DFT results

Eu2O7Sn2 pyrochlore, neutral europium vacancy (V_Eu), 44 atoms/cell by HSEsol -> total spin magnetic moment of the cell 39 Bohr magnetons, largest on-site spin moment 5.968 Bohr magnetons
trigonal Ga4NP3(11-20) slab (P3m1), film 9.2 angstroms in thickness by WC -> electron affinity (EA) 4.26 eV
rhombohedral AlCMo2 (R3m) by r2SCAN+SOC -> atomic volume 13.2 Å³/atom
tetragonal MnRh2S4 (I41/amd), palladium on the rhodium site (Pd_Rh), 1 in every 8 substituted by DFT-r2SCAN -> lattice parameter a 7.097 angstrom, unit-cell edge length c 10.00 angstrom, mean distance between the dopant and its 6 nearest neighbours 2.436 angstrom, relative change in volume per atom 0.411 %
tetragonal CSc4Sn2(001) slab (I4/mmm), film 14.8 angstroms in thickness by DFT-r2SCAN -> electron affinity (EA) 3.59 eV
Ca2AgIn5 (I4/mmm), neutral In vacancy (next to 4 Ca and 8 In), 32-atom cell by r2SCAN+SOC -> DOS within ~0.4 eV of EF 0.465 states/eV per atom
tetragonal Ba2Bi2Sn(100) slab (P4/mbm), film 16.8 angstroms in thickness by DFT-r2SCAN -> average distance from each atom to its closest neighbor 3.259 angstrom, extent of the slab's atomic coordinates along the surface normal 16.58 angstrom, minimum interatomic distance 2.960 angstrom
monoclinic Cl4W (C2/m), bromine on the chlorine site (Br_Cl) (site 1 of 3), 1 in every 24 substituted by MACE-MPA-0 (machine-learned potential) (remark: doubtful: it includes the strain energy of another functional's geometry) -> energy of substitution 0.46 eV
Cd2Hg2STe3 (Cm), (010) surface, 9.0 Å film by DFT-r2SCAN -> electron affinity (EA) 4.21 eV
tetragonal CoCuSn4 (P4/mmm) by OFR2 (remark: doubtful: it includes the strain energy of another functional's geometry) -> formation energy from the elements -0.01 eV/atom
beta-O4SiSr2 (P21/c), palladium on the silicon site (Pd_Si), 1 in every 4 substituted by DFT (LDA) -> calculated HOMO-LUMO energy gap ΔEHL 0.648 eV
RuPt8 (I4/mmm), (110) surface, 11.7 Å film by HISS (remark: doubtful: it includes the strain energy of another functional's geometry) -> γ_surf 1.94 J m-2
Rh8Pt (I4/mmm) by SevenNet-0 (machine-learned potential) -> c44 95.11 GPa, Voigt-Reuss-Hill Poisson ratio ν_VRH 0.387, polycrystalline longitudinal sound velocity 5.181 km/s, polycrystalline shear wave velocity 2.227 km/s, elastic Debye temperature θD 307.9 K
trigonal Cr2Mn3V4(11-20) slab (P-3m1), film 8.0 angstroms in thickness by DFT-HSE06 -> calculated band gap 0.00 eV
tetragonal Cu2Ge (P4/nmm), neutral native germanium interstitial (Ge_i), 24 atoms/cell by DFT-HSE06 -> DOS within ~0.4 eV of EF 0.234 states/eV per atom
Mg2Au9Zn (P4/mmm), neutral Au vacancy (site 1 of 4), 24-atom cell by HSEsol -> DOS within ~0.4 eV of EF 0.220 states/eV per atom
orthorhombic In2LaRh (Cmcm) by r2SCAN+SOC -> DOS within ~0.2 eV of EF 0.404 states/eV per atom
orthorhombic ordered Mg0.5Zn0.5S(100) slab (Pnma), film 9.4 angstroms in thickness by r2SCAN+D3(BJ) -> valence band maximum below the vacuum level 5.85 eV
tetragonal Al4Ge2La2Ni (I4/mmm) by DFT-r2SCAN -> DOS within ~0.2 eV of EF 0.507 states/eV per atom
orthorhombic AuMg2Sr(110) slab (Cmcm), film 4.1 angstroms in thickness by DFT-HSE06 (remark: doubtful) -> E_vac − EF 3.05 eV
trigonal Mo2NbSe2Te4 (P3m1) by r2SCAN+rVV10 -> lattice parameter a 3.514 angstrom, unit-cell edge length c 21.19 angstrom
rhombohedral Ni4O8Zn (R-3m), neutral zinc on the nickel site (Zn_Ni) (site 2 of 2), 26-site supercell, all Δμ = 0 relative to the elemental phases by DFT-r2SCAN (remark: not the ground state) -> defect formation enthalpy ΔHf 1.03 eV
tetragonal As6Ga5In (P-4m2) by DFT-r2SCAN -> lattice parameter a 4.057 angstrom, unit-cell edge length c 17.25 angstrom
hexagonal GaHf2Mn3(10-10) slab (P63/mmc), film 12.7 angstroms in thickness by SevenNet-l3i5 (machine-learned potential) -> γ_surf 2.09 J m-2